Calculated properties

| Compound | Space group | System | Method | Remark | Surface formation energy [J/m2] | measured |
|---|---|---|---|---|---|---|
| InP | - | (311) face | r2SCAN | may be polar | 0.90 | InP (F-43m): surface energy 0.86 J/m² (single crystal, (110) face, indentation bend fracture) |
| TeO2 | P3221 | (02-21) surface | r2SCAN | perhaps lowered by a distortion | 0.17 | - |
| B₆ScTi₂ | P6/mmm, No. 191 | (112̄6) face | r2SCAN | - | 3.25 | - |
| GaO₂Pd | P6₃/mmc, No. 194 | (213̄0) face | r2SCAN | - | 1.30 | - |
| BReW | Ima2, No. 46 | (211) face | r2SCAN | - | 3.38 | - |
| N₅NaTa₃ | Cmcm, No. 63 | (100) face | r2SCAN | - | 1.20 | - |
| Cs2LuGaO4 | P1 | (011) surface | r2SCAN | - | 0.72 | - |
| Cs3In5Cl12 | Im-3m | (110) surface | r2SCAN+rVV10 | perhaps lowered by a distortion | 0.14 | - |
| MnO₄Ti | Cmmm, No. 65 | (310) face | r2SCAN+U | may be polar | 1.34 | - |
| Ge₃P₅ | Cm, No. 8 | (101̄) face | r2SCAN | may be polar | 0.23 | - |
| BrClNa₂Rb₂Sb₂Sn₂ | P3̄m1, No. 164 | (0001) face | r2SCAN+rVV10 | may be polar | 0.48 | - |
| Al₂Ca₃Ge₂O₁₂Sr | Pm, No. 6 | (111̄) face | r2SCAN+rVV10 | - | 1.26 | - |
| Ba₃O₅S₂Sn₂ | P4/mmm, No. 123 | (210) face | r2SCAN+rVV10 | - | 1.10 | - |
| Ag₂Cd₃I₁₈Mg₅ | P321, No. 150 | (011̄1) face | r2SCAN+rVV10 | - | 0.19 | - |
| N₄Th₃ | I4̄3d, No. 220 | (321) face | r2SCAN | - | 1.36 | - |
| B₂NiO₆Pd | R3̄, No. 148 | (101̄4) face | r2SCAN+U | - | 1.17 | - |